crystal; space group; theory; result
IrP₃O₉; No. 9; r2SCAN meta-GGA; "me* (DOS) 11 m_0; NC (300 K) 9.7e+20 cm^-3; splitting between the lowest and second-lowest conduction bands 0.00 eV; hole effective mass mh* 5.4 m_0; mh* (DOS) 6.1 m_0; VB effective density of states at room temperature 3.8e+20 cm^-3"
FeCo₃Ga₂; No. 164; r2SCAN meta-GGA; "normalized volume derivative of the magnetic moment, (V/M)(dM/dV) 0.89; bulk modulus under hydrostatic loading 187 GPa"